We ran PET-OMat-S+D3(BJ) (machine-learned potential) on Al4Sb3As (P-43m) and found that its E_form is -0.13 eV per atom.
We ran PBE+D3(BJ) on a freestanding sheet of 3R-NbS₂ (4 layers) and found that its cleavage energy is 0.59 J m⁻².
When IrCu (P-6m2) is calculated with MACE-MPA-0 (machine-learned potential), the average volume per atom is 13.4 Å3/atom.
We ran PBE+D3(BJ) on a P-for-Se substitution (next to 3 Bi and 3 Sb) in BiSb₃Se₃Te₃ (Cm) (1 in 9) and found that its lattice constant a is 7.184 Å, its unit-cell parameter b is 4.162 Å, its cell parameter along the c axis is 19.40 Å, its average distance from the dopant site to its 6 nearest neighbors is 2.897 Å and its atomic volume change ΔΩ/Ω_0 is -1.563 %.